Computed values

Q: What does PET-OMAD-S (machine-learned potential) give for cubic ordered Sc0.25In0.75N (Pm-3m)?
A: The longitudinal speed of sound in a polycrystal is 6.585 km/s, the transverse speed of sound in a polycrystal is 3.784 km/s and the elastic Debye temperature is 542.5 K.

Task: estimate the r2SCAN meta-GGA result for alpha-Ta5Si3 (I4/mcm).
Answer: elastic constant C33 371.3 GPa, elastic constant C44 101.0 GPa, Poisson's ratio (Hill average) 0.266, longitudinal speed of sound in a polycrystal 5.481 km/s, transverse speed of sound in a polycrystal 3.097 km/s and elastic Debye temperature 408.8 K

Task: estimate the r2SCAN meta-GGA result for trigonal Y2Pt4In3 (P-3m1).
Answer: formation energy -0.88 eV/atom

Task: estimate the DFT (PBEsol) result for Al4N2AsSb (Pmm2) (-2% biaxial strain in the (100) plane).
Answer: density of states within about 0.2 eV of the Fermi level 0.262 states/eV per atom

Q: What does optPBE-vdW give for monoclinic ordered Mg0.25Cd0.75S (P2_1/m)?
A: The formation energy is -0.88 eV/atom.

Task: estimate the r2SCAN meta-GGA result for monoclinic Cs2RbTl3I6 (C2/m) ((001) plane strained biaxially by -2.4%).
Answer: computed smallest direct gap 3.571 eV

Experiment gives unstrained Fe0.5Ni0.5 (alloy, Fm-3m) an ordered moment of 2.54 μB (single crystal, for Fe, 300 K, disordered, neutron scattering).
Task: estimate the r2SCAN meta-GGA result for L10 NiFe (strained +1.12% in shear between [001] and [100]).
Answer: density of states within about 0.2 eV of the Fermi level 0.551 states/eV per atom, mean Fermi velocity 5.722 10⁵ m/s, spin polarisation near the Fermi level -55.71 % and largest spin moment on one atom 3.033 μB

Q: What does r2SCANh give for AgYPo2 (R-3m)?
A: The volume is 31.4 Å³/atom.